First-principles data

When the band of the scissor of NH2 bonded to Hf and Si (one mode per cell) at the reacting site after the step N-H* + Hf(NEtMe)4 → N-Hf(NEtMe)3* + HNEtMe on alpha-cristobalite SiO2 (101) surface carrying 4.9 × 10¹⁴ NH2/cm² (A_cell = 1.6 nm²) is calculated with rev-vdW-DF2 (remark: not checked against measurements; one of several forms of this termination; the product may have lower forms), the infrared intensity (per cell, field normal to the surface) is 7.4 km/mol. We ran r2SCAN on low-density a-InGaZnO4 (5.53 g/cm³) with interstitial O (peroxide-type site, coordination in charge state 0: O_a (Zn 2.09 Å, In 2.12 Å), O_b (Zn 2.14 Å, In 2.15 Å), Fermi level: CBM, reference: ½O2) (remark: a learned potential made the glass; not checked against measurements, and a related check on crystals missed; one site in one model) and found that its formation energy (charge 0) is 0.78 eV and its formation energy (charge -2) is -1.73 eV. When Vac(O)-Y(Hf) in monoclinic HfO2 (charge 0, spin 1/2, on the O site with 3 Hf at a mean 2.08 Å, about C1 symmetry, nucleus: Hf with 7 O at 2.04 to 2.25 Å, 3.38 Å from the atom with the most spin) is calculated with r²SCAN on HSE06 geometries, the net spin on the atom (in its Voronoi cell) is 0.006 electrons. We ran scalar-relativistic r²SCAN on the Li + Au system (two neutral atoms in free space) (projectile: Li, target: Au at rest, energy: lab frame, scattering: classical, potential: repulsive part, state: lowest found) (remark: not checked against measurements) and found that its nuclear stopping cross section (at 104 eV) is 15.0 eV Å², its nuclear stopping cross section (at 311 eV) is 24.4 eV Å², its nuclear stopping cross section (at 1035 eV) is 36.9 eV Å² and its nuclear stopping cross section (at 3106 eV) is 47.0 eV Å². We ran LAK on r²SCAN geometries on an O atom (bonded to 2 Ga and 1 Zn; 3.54 Å from the defect) at interstitial H (charge -1; as a hydroxyl; nearest metals Ga at 2.3 Å, Zn at 2.4 Å, Ga at 2.7 Å, Ga at 2.8 Å and Zn at 2.9 Å) in gallium zinc oxide (amorphous, 1 Ga per 2 Zn) (remark: such values missed their lab check; a learned potential made the glass; metals trap two of the electrons, and in HSE06 such forms are almost never as stable as charge +1) and found that its quadrupole coupling C_Q of ¹⁷O is 5.09 MHz. We ran B3LYP-D4/C-PCM with 12 explicit outer waters on the [Sr(C6H5O7)(H2O)5]⁻ anion in water (dodecahedral, singlet, ligand bound by 1 alcohol OH and 2 carboxyl O, protonated at coordinated alcohol O; ligand, in any protonation state: citrate) and found that its mean bond length from Sr to the ligand's alcohol OH is 2.525 Å, its mean bond length from Sr to the ligand's carboxyl O is 2.611 Å, its mean bond length from Sr to water is 2.655 Å, its number of hydrogen bonds donated to the outer waters is 8 and its number of hydrogen bonds accepted from the outer waters is 10. When wurtzite AlN containing 25 at.% dysprosium relative to total cations (σ = 0, single SQS configuration, Al36Dy12N48) is calculated with PBEsol (remark: not checked against measurements), the lattice constant a is 3.286 Å and the lattice constant c is 5.128 Å. When the reaction B-O + NH3 → B-NH2 + H-O of one molecule with one B-O bond in borosilicate glass with an atomic ratio B:Si = 4:15 (modeled as Si30B8O72) (at one 1.37 Å bond picked for a low product, with the attacked B bonded to 3 O, and the leaving O to 2 B at an angle of 130° to the bond, at the transition state) is calculated with r²SCAN+rVV10 (remark: the glass is a bond-switching model), the imaginary wavenumber with the rest of the glass held still is 623 cm-1, the distance from the attacked B to the leaving O is 2.17 Å, the distance from the attacked B to the molecule's N is 1.54 Å, the distance from the molecule's N to the transferred H is 1.15 Å and the distance from the leaving O to the transferred H is 1.38 Å.